When the reaction O-H* + (O)2AlMe* → (O)3Al* + CH4 (later ligand exchange; following O-H* + AlMe3 → O-AlMe2* + CH4 and then O-H* + O-AlMe2* → (O)2AlMe* + CH4; the grafted Al is bonded to two O and one OH of the surface) on amorphous SiO<sub>2</sub> with a surface OH concentration of 4.1 per nm² (1.45 nm² surface cell) is calculated with ωB97M-V//r2SCAN+rVV10 (remark: r2SCAN+rVV10 missed its lab check on barriers; one patch of a glass that a learned potential made), the ΔE‡ is 1.16 eV.